When elpasolite K2LiScF6 in Fm-3m is calculated with optPBE-vdW, the V/N is 13.9 Å³ per atom.
We ran r2SCAN meta-GGA on RbLiCdO2 in C2/m ((001) biaxial strain, ε = +2%) and found that its distance from lithium to the furthest atom in its first coordination sphere is 2.088 Å and its relative change in the (001) interplanar spacing is -1.645 %.
We ran DFT-LDA on Rb2ScInI4Br2 in P-1 and found that its enthalpy of formation is -1.66 eV atom⁻¹.
When FeIr3 in P4/mmm (+3.6% biaxial strain in the (110) plane) is calculated with DFT-LDA, the DOS within ~0.4 eV of E_F is 1.154 states/eV per atom and the maximum local spin moment is 2.528 μB.